Computed values

Ga₅N₂P₂Sb [R3m, #160] / PBEsol / E_f -0.09 eV atom⁻¹